{"compound": "calcium plumbate", "space_group": "Pbam", "system": "element: O, temperature: 1200, vacancies: 2", "method": "PET-MAD corrected by r2SCAN, by classical dynamics", "log10 of the O tracer diffusion coefficient (or its upper bound) at 1200 K with 2% O vacancies, from MD with a DFT-corrected potential [cm²/s]": -8.08, "log σ_ion (or upper bound) for O at T = 1200 K and 2% O-site vacancy concentration [log₁₀ of S/cm]": -2.54, "Ea for O diffusion (2% O-site vacancies, DFT-corrected MLIP-MD) [eV]": 1.20}
{"compound": "La2MgO4", "space_group": "Cmce", "system": "element: O, temperature: 1200, vacancies: 2", "method": "PET-MAD corrected by r2SCAN, by classical dynamics", "log10 of the O tracer diffusion coefficient (or its upper bound) at 1200 K with 2% O vacancies, from MD with a DFT-corrected potential [cm²/s]": -7.20, "log₁₀ of the MD-simulated 1200 K O ionic conductivity σ (O vacancy fraction 2%, DFT-corrected machine-learning potential, may be an upper limit) [S/cm]": -1.75, "Ea for O diffusion (2% O-site vacancies, DFT-corrected MLIP-MD) [eV]": 0.85}
{"compound": "Ba3Bi4O9", "space_group": "R3", "system": "element: O, temperature: 1200, vacancies: 2", "method": "PET-MAD corrected by r2SCAN+U, by classical dynamics", "log10 of the O tracer diffusion coefficient (or its upper bound) at 1200 K with 2% O vacancies, from MD with a DFT-corrected potential [cm²/s]": -5.12, "log σ_ion (or upper bound) for O at T = 1200 K and 2% O-site vacancy concentration [log₁₀ of S/cm]": 0.26, "Ea for O diffusion (2% O-site vacancies, DFT-corrected MLIP-MD) [eV]": 0.43}
{"compound": "La6O13Zn4", "space_group": "Cm", "system": "element: O, temperature: 1200, vacancies: 2", "method": "PET-MAD corrected by r2SCAN+U, by classical dynamics", "log10 of the O tracer diffusion coefficient (or its upper bound) at 1200 K with 2% O vacancies, from MD with a DFT-corrected potential [cm²/s]": -5.43, "log σ_ion (or upper bound) for O at T = 1200 K and 2% O-site vacancy concentration [log₁₀ of S/cm]": 0.24, "Ea for O diffusion (2% O-site vacancies, DFT-corrected MLIP-MD) [eV]": 0.59}
{"compound": "O4Ra2Sn", "space_group": "I4/mmm", "system": "element: O, temperature: 1200, vacancies: 2", "method": "PET-MAD corrected by r2SCAN, by classical dynamics", "log10 of the O tracer diffusion coefficient (or its upper bound) at 1200 K with 2% O vacancies, from MD with a DFT-corrected potential [cm²/s]": -7.55, "log σ_ion (or upper bound) for O at T = 1200 K and 2% O-site vacancy concentration [log₁₀ of S/cm]": -2.08, "Ea for O diffusion (2% O-site vacancies, DFT-corrected MLIP-MD) [eV]": 0.76}
{"compound": "BaPbO2", "space_group": "C2/c", "system": "element: O, temperature: 1200, vacancies: 2", "method": "PET-MAD corrected by r2SCAN, by classical dynamics", "log10 of the O tracer diffusion coefficient (or its upper bound) at 1200 K with 2% O vacancies, from MD with a DFT-corrected potential [cm²/s]": -7.04, "log₁₀ of the MD-simulated 1200 K O ionic conductivity σ (O vacancy fraction 2%, DFT-corrected machine-learning potential, may be an upper limit) [S/cm]": -1.89, "Ea for O diffusion (2% O-site vacancies, DFT-corrected MLIP-MD) [eV]": 1.11}
{"compound": "Bi5La3O12", "space_group": "P1", "system": "element: O, temperature: 1200, vacancies: 2", "method": "PET-MAD corrected by r2SCAN+U, by classical dynamics", "log10 of the O tracer diffusion coefficient (or its upper bound) at 1200 K with 2% O vacancies, from MD with a DFT-corrected potential [cm²/s]": -6.10, "log σ_ion (or upper bound) for O at T = 1200 K and 2% O-site vacancy concentration [log₁₀ of S/cm]": -0.79}
{"compound": "Ruddlesden-Popper Ba2PbO4", "space_group": "I4/mmm", "system": "element: O, temperature: 1200, vacancies: 2", "method": "PET-MAD corrected by r2SCAN, by classical dynamics", "log10 of the O tracer diffusion coefficient (or its upper bound) at 1200 K with 2% O vacancies, from MD with a DFT-corrected potential [cm²/s]": -6.94, "log σ_ion (or upper bound) for O at T = 1200 K and 2% O-site vacancy concentration [log₁₀ of S/cm]": -1.57}